C5H8O3 in No. 15 by r²SCAN+rVV10 => average net Bader charge per C atom 0.63 e, average net Bader charge per H atom 0.05 e, average net Bader charge per O atom -1.18 e